Calculated properties

SnTiCaSrO6 (I-4), (100)-plane biaxial strain: -1.5% | PBE (remark: doubtful) | directionally averaged hole effective mass (harmonic mean): 2.023 mₑ
W2MoN3 (I4/mmm) | PBEsol | density of states N(E) averaged over approximately E_F ± 0.2 eV: 0.304 states/eV per atom
WTaTi2N4 (P3m1), (0001)-plane biaxial strain: -3% | PBEsol | lattice parameter along the a axis: 2.791 angstrom | c: 11.22 angstrom | theoretical density: 11.33 g/cm^3 | average nearest-neighbour interatomic distance: 2.111 angstrom | shortest bond length from N to its first coordination sphere: 2.085 angstrom | longest N–neighbour distance in the first coordination sphere: 2.215 angstrom
NiPdGe2 (Pmn21) | PBE | density of states N(E) averaged over approximately E_F ± 0.2 eV: 0.272 states/eV per atom
PbFCl-type CaHBr | HSE06 | theoretical band gap: 5.05 eV
CaSrZr2O6 (P4/mmm), at 3 GPa | PBE | atomic volume: 14.1 Å³ per atom
BaSrHf2O6 (Fm-3m), -1.2% biaxial strain in the (001) plane | HSE06@PBE | theoretical band gap: 5.44 eV
RuZrSi (P-62m) | PBEsol | density of states N(E) averaged over approximately E_F ± 0.2 eV: 0.454 states/eV per atom
BiCl3 (Pm-3m), (001)-plane biaxial strain: +2% | GLLB-SC | theoretical band gap: 2.43 eV
CdZnTe2 (R3m), -2.25% biaxial strain in the (0001) plane | LDA | theoretical lowest direct band-gap energy E_dir: 0.677 eV
φ-In2Ag (I4/mcm), (001)-plane biaxial strain: +0.8% | PBE (remark: doubtful: the k-mesh, or the interpolation on it, may be too coarse) | density of states N(E) averaged over approximately E_F ± 0.2 eV: 0.428 states/eV per atom | energy relative to the unstrained structure: 0.911 meV/atom | ⟨σ_∥⟩ (tension positive): 0.530 GPa
ScMg3 (Pm-3m), on the lattice of ScIn3 | PBE | average nearest-neighbour interatomic distance: 3.198 angstrom | average distance from the Mg site to its 12 nearest neighbors: 3.198 angstrom
IrO2 (P42/mnm), (110)-plane biaxial strain: +1% | r2SCAN | density of states N(E) averaged over approximately E_F ± 0.2 eV: 0.502 states/eV per atom | energy relative to the unstrained structure: 4.615 meV/atom | ⟨σ_∥⟩ (tension positive): 6.998 GPa
CuSnAl2S5 (P3m1), at 8 GPa | r2SCAN+rVV10 | density of states N(E) averaged over approximately E_F ± 0.2 eV: 0.311 states/eV per atom
ordered Mg0.5Hg0.5WO4 (P2) | optB88-vdW (remark: doubtful: it includes the strain energy of another functional's geometry) | heat of formation: -2.28 eV/atom
GeSi3O8 (C2), -1% biaxial strain in the (001) plane | LAK | theoretical band gap: 5.57 eV